| Formula | Space group | System | Method | Remark | Result |
|---|---|---|---|---|---|
| N/Cl anion-codoped Pca21 ZrO2, N on 3.12% and Cl on 3.12% of the anion sublattice | - | stress-free, Zr32O60N2Cl2 cell, lowest unconstrained path found for polarization reversal in 32 formula units | HSE06 on r²SCAN+rVV10 geometries | - | theoretical bandgap (at the transition state) 4.86 eV |
| SiO2(101) surface (α-cristobalite) bearing 4.9 OH/nm² as single silanols | - | reaction O-MoCl4* + H2O2 → O-MoCl3(OOH)* + HCl (co-reactant's ligand exchange; following O-H* + MoCl5 → O-MoCl4* + HCl; the grafted Mo is bonded to one O of the surface), 1.63 nm² cell | HSE06-D3(BJ)//r²SCAN+rVV10 with a ωB97M-V cluster correction | not checked against measurements | binding energy before reaction (negative if bound) -0.98 eV |
| slab of Ge(111) whose top-layer atoms are each capped with one H | - | etch step (*Ge)3GeH + I(g) → (*Ge)3Ge• + HI(g) (I• taking H), 1.25 nm² cell | HSE06-D3(BJ)//r²SCAN+rVV10 | this method missed its lab check on barriers; a barrierless path may exist; a lower path may exist; its electronic state is in doubt; no saddle was found; semilocal DFT tends to lower or remove radicals' barriers | E_act (adsorbed reactants → TS) 0.46 eV |
| first transition state in the aqueous cleavage of the Si-O bond of Si(OSiH3)3-OH (a cluster model of SiO2) by water (helped by ethylenediamine) | - | 3 further explicit waters, etchant at 1 mol/L, associative path; at this point: Si-O forms and H transfer | B3LYP-D4/C-PCM | - | length of the Si–O bond to the leaving group 1.632 Å; magnitude of the imaginary wavenumber 111 1/cm; Si···O distance for the bond being formed 2.247 Å; forming bond–leaving group bond angle 86 ° |
| N2 on the (111) face of iridium precovered by N,N′-dimethylacetamidinate at 2.5 per nm² | - | 1.61 nm² cell, Me-amd: N,N'-dimethylacetamidinate | RPBE//rev-vdW-DF2 | the same calculation in rev-vdW-DF2 missed its lab check on clean surfaces; the clean surface's cell may differ in width | ΔE_ads relative to the clean surface (positive = weaker adsorption) 0.04 eV |
| the gas-phase protolysis RuF5 + HCOOH → Ru(HCOO)F4 + HF | - | - | ωB97M-V//ωB97X-D3(BJ) | this method missed its lab check on activation energies | enthalpic barrier on the quartet potential energy surface at 298 K with respect to infinitely separated reactants -57.9 kJ/mol |
| amorphous 2:1:2 indium-gallium-zinc oxide | - | O atom (neighbours Ga at 1.91 Å (which has 3 O), Ga at 1.98 Å (5 O), Zn at 2.03 Å (4 O), In at 2.29 Å (6 O); 2.97 Å from the defect) at an O vacancy (charge 0; the missing O was bonded to 1 In, 1 Ga and 1 Zn; nearest metals Ga at 1.6 Å, In at 1.6 Å, Zn at 2.0 Å, In at 3.3 Å and Zn at 3.4 Å) | HSE06 on r²SCAN geometries | such values missed their lab check; a learned potential made the glass | ¹⁷O quadrupole coupling C_Q (eQV_zz/h) -1.87 MHz; quadrupolar asymmetry 0.81 |
| fluorinated α-phase Al2O3(0001) with 10.2 F per square nanometre | - | reaction Al* + F* + Zn(C2H5)2(g) → Al(C2H5)* + ZnF(C2H5)(g) at a top Al atom (originally bonded to 3 F and 3 O), in a rebuilt form of the surface, 1.37 nm² cell | ωB97M-V//r²SCAN+rVV10 | not checked against measurements; a state may be metastable; the surface has many rebuilt forms, and lower ones may exist | ligand-uptake reaction energy 0.63 eV |
| GeS2 in non-crystalline form | - | one CO molecule, at one cell's lowest site, centred 3.73 Å from the nearest atom of the undisturbed glass, closest contact O to S 3.42 Å, at rest | r²SCAN+rVV10 | a learned potential made the glass | QTAIM charge of the molecule -0.02 e; molecular bond length 1.136 Å; largest atomic displacement u_max (glass atoms only) 0.04 Å; deformation energy of the glass 0.00 eV |
| HfZrO4 | Pc | F on O's site next to Sc on Hf's site, polar orthorhombic phase, Hf and Zr in alternate (001) planes, charge 0, on the O site with 2 Hf at 2.04 to 2.13 Å and 1 Zr at 2.17 Å | r2SCAN | such values missed their lab check, which had only other elements; the frozen core may make Hf's shifts 10 to 20% too large | initial-state ΔBE(Hf 4f) vs. defect-free crystal (single atom at r = 3.1 Å from defect center) 0.17 eV |
| clean Mo(110) surface | - | band of the B-F stretch of F bonded to B and Mo (one mode per cell) at the reacting site before the step F* + BF2* → BF3 (earlier: BF3 dissociates at its bond to F), 1.1 nm² cell | rev-vdW-DF2 | such values missed their lab check in r2SCAN+rVV10 | vibrational frequency in the harmonic approximation 936 1/cm |
| 2H-MoTe2 (P63/mmc) with a substitutional P_Te density of 4.1×10²⁰ cm⁻³ (1.56% of the Te sublattice) | - | bulk layered crystal, periodic array of neutral dopants, at the undoped r2SCAN+rVV10 lattice, no spin-orbit coupling | r²SCAN on r²SCAN+rVV10 geometries | not checked against measurements; its carriers are neither clearly free nor bound | theoretical energy gap between the highest occupied and lowest unoccupied bands of the doped cell on the k-point mesh 0.189 eV |
| Mg/Ge co-doped rocksalt GaN with 4.17% Mg and 4.17% Ge on the cation sites | - | stress-free, one quasi-random Ga44Mg2Ge2N48 cell | r²SCAN+rVV10 | - | crystal volume per cation-sublattice site 18.69 Å³ |
| amorphous InGaZnO4 with a low mass density of 5.24 g cm⁻³ | - | O atom (neighbours Ga at 1.81 Å (which has 4 O), In at 2.06 Å (5 O), In at 2.11 Å (6 O); 2.13 Å from the defect) at an O vacancy (charge +2; the missing O was bonded to 1 In, 1 Ga and 1 Zn; nearest metals Ga at 2.4 Å, In at 2.5 Å, Zn at 2.6 Å, Ga at 2.8 Å and Zn at 3.3 Å) | HSE06 on r²SCAN geometries | such values missed their lab check; a learned potential made the glass | ¹⁷O quadrupole coupling C_Q (eQV_zz/h) 5.58 MHz; quadrupolar asymmetry 0.18 |
| an extra Y atom in amorphous Ni50Ta50 | - | relaxed from the largest voids, mean over sites | r2SCAN | a learned potential made the glass | net Bader charge on Y at the saddle point of the lowest-barrier jump 1.33 e; volume of the Bader basin of Y at the easiest hop's saddle 13.9 Å³; local moment on the Y atom at the top of the lowest migration barrier 0 μB; Y nearest-neighbor distance in the transition state of the easiest hop 2.54 Å |
| amorphous Ta2O5 | - | reaction Ta-O + HBr → Ta-Br + H-O of one molecule with one Ta-O bond, at one 1.93 Å bond picked as typical, with the attacked Ta bonded to 5 O, and the leaving O to 2 Ta at an angle of 135° to the bond, in the product | r²SCAN+rVV10 | a learned potential made the glass; other bonds change too; the molecule falls apart with next to no barrier; the attacked bond doesn't fully break | net atomic charge on the attacked Ta (Bader) 2.89 e; Bader charge q(O) of the leaving atom -1.28 e; Bader charge q of the Br from the incoming molecule -0.61 e; AIM charge on the hydrogen atom being transferred 0.66 e |